{"compound": "the reaction CH3N* → CH3* + N* on Mo/Si-terminated tetragonal MoSi2(110)", "method": "rev-vdW-DF2", "transition-state C–N bond length for the bond being broken [Å]": 2.00, "magnitude of the imaginary vibrational wavenumber at the saddle point, slab kept rigid [cm-1]": 623, "net adsorbate charge at the transition state from Bader analysis [e]": -1.75, "ΔZPE‡ (forward) [eV]": -0.12}
{"compound": "decomposition of surface-bound CH₃NH₂ to surface-bound CH₃ and NH₂ on aluminum-terminated NiAl(100)", "method": "rev-vdW-DF2", "transition-state C–N bond length for the bond being broken [Å]": 2.15, "magnitude of the imaginary vibrational wavenumber at the saddle point, slab kept rigid [cm-1]": 586, "net adsorbate charge at the transition state from Bader analysis [e]": -0.66, "ΔZPE‡ (forward) [eV]": -0.18}
{"compound": "CH₂NN* dissociation into CH₂* and N₂* on Pt(111)", "method": "rev-vdW-DF2", "transition-state C–N bond length for the bond being broken [Å]": 2.02, "magnitude of the imaginary vibrational wavenumber at the saddle point, slab kept rigid [cm-1]": 336, "net adsorbate charge at the transition state from Bader analysis [e]": -0.04, "ΔZPE‡ (forward) [eV]": -0.08}